When WF6 adsorbed on a full inhibitor layer of aniline (bound by aniline → C6H6N* + ½ H2; 2.7 per nm²) on bare W(110) (1.48 nm² cell) is calculated with rev-vdW-DF2//r2SCAN+rVV10 (remark: not checked against measurements; the adsorbed precursor is ionized, so this holds only at about one per cell), the molecular adsorption energy, E(surface + molecule) − E(surface) − E(molecule) is -0.99 eV.
When tricarbonyl(cycloheptatriene)molybdenum adsorbed on a full inhibitor layer of bis(dimethylamino)dimethylsilane (bound by SiMe2(NMe2)2 → SiC4H12N* + C2H6N*; 1.1 per nm²), less one molecule per cell, on bare TiN(100) (1.78 nm² cell) is calculated with r2SCAN+rVV10 (remark: not checked against measurements), the molecular adsorption energy, E(surface + molecule) − E(surface) − E(molecule) is -2.17 eV.
When MoCl5 adsorbed on a full inhibitor layer of (dimethylamino)trimethylsilane (bound by SiMe3(NMe2) → SiC5H14N* + ½ H2; 1.9 per nm²), less one molecule per cell, on clean Ir(111) (lateral cell area: 1.59 nm²) is calculated with optB88-vdW//r2SCAN+rVV10 (remark: not checked against measurements), the molecular adsorption energy, E(surface + molecule) − E(surface) − E(molecule) is -3.67 eV.
We ran optB88-vdW//r2SCAN+rVV10 on tricarbonyl(trimethylenemethane)ruthenium adsorbed on a full inhibitor layer of butanethiol (bound by BuSH + OH* → C4H9S* + H2O; 3.3 per nm²), less one molecule per cell, on a-HfO2 slab with 6.7 surface OH per nm² (lateral cell area: 1.19 nm²) (remark: not checked against measurements; one patch of a glass that a learned potential made) and found that its molecular adsorption energy, E(surface + molecule) − E(surface) − E(molecule) is -0.85 eV.
When H2 adsorbed on amorphous Ta2O5 with 4.7 OH per nm² after RuCpEt(CO)2 chemisorption by O-H* + RuCpEt(CO)2 → O-Ru(C5H5)(CO)2* + C2H6 (lateral cell area: 1.27 nm²) is calculated with rev-vdW-DF2//r2SCAN+rVV10 (remark: not checked against measurements; one patch of a glass that a learned potential made; the slab has a lower form), the molecular adsorption energy, E(surface + molecule) − E(surface) − E(molecule) is -0.07 eV.
We ran rev-vdW-DF2//r2SCAN+rVV10 on H2 adsorbed on β-Si3N4(0001) with 6.0 OH and 6.0 NH per nm², carrying the product of O-H* + Mo(NMe2)4 → O-Mo(NMe2)3* + HNMe2 (1.50 nm² cell) (remark: not checked against measurements; a bond of the adsorbed molecule is much longer than in the gas; the precursor's own reaction is doubtful; the slab has a lower form) and found that its molecular adsorption energy, E(surface + molecule) − E(surface) − E(molecule) is 0.00 eV.
When bis(ethylcyclopentadienyl)ruthenium adsorbed on a full inhibitor layer of benzenethiol (bound by PhSH → C6H5S* + ½ H2; 1.9 per nm²), less one molecule per cell, on clean Ru(0001) (lateral cell area: 1.57 nm²) is calculated with optB88-vdW//r2SCAN+rVV10 (remark: not checked against measurements; the inhibitors move aside, over an unknown barrier), the molecular adsorption energy, E(surface + molecule) − E(surface) − E(molecule) is -1.84 eV.
We ran optB88-vdW//r2SCAN+rVV10 on bis(ethylcyclopentadienyl)ruthenium adsorbed on a full inhibitor layer of aniline (bound by aniline + OH* → C6H6N* + H2O; 2.7 per nm²) on Mo native oxide, modeled as a-MoO3 with 4.1 OH/nm² (lateral cell area: 1.46 nm²) (remark: not checked against measurements; one patch of a glass that a learned potential made) and found that its molecular adsorption energy, E(surface + molecule) − E(surface) − E(molecule) is -1.28 eV.
When MoCl5 adsorbed on a full inhibitor layer of benzoic acid (bound by PhCOOH + OH* → C7H5O2* + H2O; 3.4 per nm²), less one molecule per cell, on a-SiO2 slab with 4.1 surface OH per nm² (lateral cell area: 1.45 nm²) is calculated with HSE06-D3(BJ)//r2SCAN+rVV10 (remark: not checked against measurements; one patch of a glass that a learned potential made; the slab has a lower form), the molecular adsorption energy, E(surface + molecule) − E(surface) − E(molecule) is -1.42 eV.
We ran optB88-vdW//r2SCAN+rVV10 on H2 adsorbed on a full inhibitor layer of butylphosphonic acid (bound by BuPO3H2 + H* → PC4H10O3* + H2; 5.1 per nm²) on Si(100)-(2×1), with one H on each dimer atom (1.18 nm² cell) (remark: r2SCAN+rVV10 missed its lab check on layers' densities and losses) and found that its molecular adsorption energy, E(surface + molecule) − E(surface) − E(molecule) is -0.08 eV.
We ran optB88-vdW//r2SCAN+rVV10 on bis(tert-butylimido)bis(dimethylamido)molybdenum adsorbed on bare cubic TaN(100), distorted (lateral cell area: 1.54 nm²) (remark: not checked against measurements; a structure isn't fully relaxed; its electronic state is in doubt; the adsorbed molecule has a nearly broken bond; the ideal slab's distortion is peculiar to this cell) and found that its molecular adsorption energy, E(surface + molecule) − E(surface) − E(molecule) is -6.05 eV.
We ran optB88-vdW//r2SCAN+rVV10 on tetrakis(ethylmethylamido)hafnium adsorbed on a-InGaZnO4 slab with 6.9 surface OH per nm² (lateral cell area: 2.33 nm²) (remark: not checked against measurements; includes a rearrangement of the surface; one patch of a glass that a learned potential made; the adsorbed molecule has a nearly broken bond; the slab has a lower form) and found that its molecular adsorption energy, E(surface + molecule) − E(surface) − E(molecule) is -2.73 eV.
We ran optB88-vdW//r2SCAN+rVV10 on HfCl4 adsorbed on a full inhibitor layer of 3-hexyne (bound by hexyne + H* → C6H11*; 2.7 per nm²), less one molecule per cell, on amorphous WO3 with 4.1 OH per nm² (a model of tungsten's native oxide) (1.46 nm² cell) (remark: not checked against measurements; one patch of a glass that a learned potential made; the adsorbed precursor has a lower state, perhaps behind a barrier) and found that its molecular adsorption energy, E(surface + molecule) − E(surface) − E(molecule) is -1.08 eV.
We ran r2SCAN+rVV10 on bis(2,4-dimethylpentadienyl)ruthenium adsorbed on a full inhibitor layer of aniline (bound by aniline → C6H6N* + ½ H2; 5.4 per nm²), less one molecule per cell, on clean Cu(111) (lateral cell area: 1.48 nm²) (remark: not checked against measurements) and found that its molecular adsorption energy, E(surface + molecule) − E(surface) − E(molecule) is -0.58 eV.
When MoCl5 adsorbed on a full inhibitor layer of aniline (bound by aniline + OH* → C6H6N* + H2O; 3.3 per nm²) on hydroxylated (0001) surface of hexagonal La2O3 with 10.0 OH groups per nm² (lateral cell area: 1.20 nm²) is calculated with HSE06-D3(BJ)//r2SCAN+rVV10 (remark: not checked against measurements; the adsorbed precursor is ionized, so this holds only at about one per cell; the slab has a lower form; the surface has many forms, and lower ones may exist), the molecular adsorption energy, E(surface + molecule) − E(surface) − E(molecule) is -1.26 eV.
We ran rev-vdW-DF2//r2SCAN+rVV10 on tricarbonyl(trimethylenemethane)ruthenium adsorbed on a full inhibitor layer of (dimethylamino)trimethylsilane (bound by SiMe3(NMe2) → SiC5H14N* + H*; 2.7 per nm²), less one molecule per cell, on unpassivated (111)-oriented CoSi2 with a terminal Si-Co-Si trilayer (lateral cell area: 1.10 nm²) (remark: not checked against measurements) and found that its molecular adsorption energy, E(surface + molecule) − E(surface) − E(molecule) is -0.65 eV.
When dimethylbis(methylcyclopentadienyl)hafnium adsorbed on clean Mo(110) (lateral cell area: 1.12 nm²) is calculated with rev-vdW-DF2//r2SCAN+rVV10 (remark: this method missed its lab check on desorption; the adsorbed molecule has a nearly broken bond), the molecular adsorption energy, E(surface + molecule) − E(surface) − E(molecule) is -2.09 eV.
When MoO2Br2 adsorbed on wurtzite-structure (B4) CoO(0001) with 5.7 bridging OH per nm², standing in for the native oxide of cobalt (lateral cell area: 1.40 nm²) is calculated with r2SCAN+rVV10 (remark: not checked against measurements; includes a rearrangement of the surface), the molecular adsorption energy, E(surface + molecule) − E(surface) − E(molecule) is -3.23 eV.
We ran HSE06-D3(BJ)//r2SCAN+rVV10 on H2 adsorbed on hydroxylated monoclinic ZrO2(-111), with 4.5 bridging OH per nm², carrying the product of Ru(dmbd)(CO)3 → Ru(dmbd)(CO)2* + CO (lateral cell area: 1.33 nm²) (remark: not checked against measurements) and found that its molecular adsorption energy, E(surface + molecule) − E(surface) − E(molecule) is -0.21 eV.
We ran rev-vdW-DF2//r2SCAN+rVV10 on H2 adsorbed on Cu2O(100) with 5.6 bridging OH per nm² (a model of copper's native oxide), carrying the product of Ru(C6H6)(chd) → C12H13Ru* + H* (by C-H scission, and then H2O leaves to the gas, taking the surface's OH with it) (1.43 nm² cell) (remark: not checked against measurements; the precursor's own reaction is doubtful) and found that its molecular adsorption energy, E(surface + molecule) − E(surface) − E(molecule) is -0.10 eV.
When H2 adsorbed on a full inhibitor layer of acetic acid (bound by AcOH → C2H3O2* + ½ H2; 6.8 per nm²) on clean Co(0001) (lateral cell area: 1.47 nm²) is calculated with r2SCAN+rVV10 (remark: this method missed its lab check on layers' densities and losses; includes a rearrangement of the surface), the molecular adsorption energy, E(surface + molecule) − E(surface) − E(molecule) is -0.02 eV.
We ran HSE06-D3(BJ)//r2SCAN+rVV10 on Mo(CO)6 adsorbed on a full inhibitor layer of octylphosphonic acid (bound by OctPO3H2 → OctPO3H2*; 4.5 per nm²) on a-Al2O3 slab with 7.2 surface OH per nm² (lateral cell area: 1.11 nm²) (remark: not checked against measurements; one patch of a glass that a learned potential made; the reference layer relaxed to a lower form; the slab has a lower form) and found that its molecular adsorption energy, E(surface + molecule) − E(surface) − E(molecule) is -0.54 eV.